Computed values

With r2SCAN ΔSCF, we obtain for a B<sub>C</sub>-Be<sub>Si</sub> pair in 4H-silicon carbide (4H polytype, charge -1, on the C site with 4 Si at 1.89 Å and the Si site with 4 C at 1.89 to 1.90 Å, atom: Si with 3 C at 1.87 to 1.91 Å and 1 B at 1.92 Å, 1.9 Å from the defect) (remark: such values missed their lab check; the frozen core may make Si's shifts 10 to 20% too large) a Si 2p XPS chemical shift vs. the equivalent site in the defect-free crystal of -0.96 eV, a Si 2p core-level binding energy shift relative to the average over Si sites in the perfect crystal of -0.98 eV, an initial-state term of ΔE<sub>B</sub>(Si 2p) (defective minus perfect crystal, same site) of -0.89 eV and a screening contribution to the Si 2p binding-energy shift with respect to the corresponding site in the pristine crystal of -0.07 eV.
With HSE06 ΔSCF, we obtain for a Si atom (bonded to 3 O at 1.61 to 1.65 Å and 1 Si at 2.38 Å; 1.3 Å from the defect's centre; 1.7 Å into the amorphous SiO2 from the SiO2/HfO2 interface nearest the channel's upper face) at an O vacancy (charge 0; 1.6 Å into the amorphous SiO2 from the SiO2/HfO2 interface nearest the channel's upper face) in a stack of HfO<sub>2</sub>/SiO<sub>2</sub>/Si(001) (remark: atoms' shifts narrowly missed their lab check; one small model of the interface; the frozen core made Si's shifts 12% too large in test molecules) a Si 2p core-level shift relative to the same atom in the defect-free structure of -0.39 eV.
With r2SCAN ΔSCF on HSE06 geometries, we obtain for a Si atom (bonded to 4 O at 1.61 to 1.62 Å; bonded to the added O; 4.7 Å into the amorphous SiO2 from the interface) at interstitial O (charge -1; spin moment 1 μB; 4.1 Å into the amorphous SiO2 from the interface) in a stack of SiO<sub>2</sub>/Si(001) interface at a compressive biaxial strain of 1.5% (remark: atoms' shifts narrowly missed their lab check; one small model of the interface; the mean of any spin-split line; includes a wider rearrangement of the stack; atoms move off their sites; a lower structure may be missing; the frozen core made Si's shifts 12% too large in test molecules; includes this model's interface dipole; not converged with the cell's size) a Si 2p CLS vs. the average BE inside defect-free Si of 3.88 eV.
With HSE06 ΔSCF, we obtain for a Si atom (bonded to 2 O at 1.61 to 1.64 Å, 1 N at 1.70 Å and 1 Si at 2.42 Å; 1.3 Å from the defect's centre; 0.1 Å into the amorphous Si3N4 from the interface) at an O vacancy (charge -1; spin moment 1 μB; 0.3 Å into the amorphous Si3N4 from the interface) in a stack of SiO2 on Si3N4 (remark: atoms' shifts narrowly missed their lab check; one small model of the interface; the mean of any spin-split line; the carrier is trapped on other atoms nearby; the frozen core made Si's shifts 12% too large in test molecules) a Si 2p CLS vs. mean BE inside defect-free a-Si<sub>3</sub>N<sub>4</sub> of -0.59 eV.